DFT results

- murdochite-type MnMg6O8, uniaxial strain ε = +0.5% along [001]: PBEsol+SOC total magnetic moment per atom 0.20 μB per atom